* amorphous In-Ga oxide (In:Ga = 1:5), O atom (bonded to 1 In and 2 Ga; 3.12 Å from the defect) (the lower in shift of 2 such) at interstitial H (charge -1; as a hydroxyl; nearest metals Ga at 2.4 Å, In at 2.6 Å, Ga at 2.7 Å, Ga at 2.9 Å and Ga at 2.9 Å): r2SCAN (remark: not checked against measurements; a learned potential made the glass; metals trap two of the electrons, and in HSE06 such forms are almost never as stable as charge +1; without the cell's charged background, about 0.2 eV higher per unit of positive charge; with the core hole its sign may differ) initial-state ΔBE(O 1s) vs. the O mean in the defect-free film -0.38 eV, change in the atom's initial-state O 1s binding energy on introducing the defect -0.06 eV